First-principles data

Within WC, zinc bismuth fluoride (ZnBi₂F₈) [C2/m] (remark: doubtful) is found to have a hole mass (harmonic mean over directions) of 1.706 m_e.

ordered In₀.₅Al₀.₅P₀.₂₅Sb₀.₇₅ [P4̄m2] was studied in r²SCAN, where its hole mass (harmonic mean over directions) equals 0.153 m_e, its shear modulus (Hill average) equals 29.98 GPa, its Young's modulus (Hill average) equals 76.13 GPa, its elastic constant C11 equals 101.5 GPa and its elastic constant C12 equals 22.68 GPa.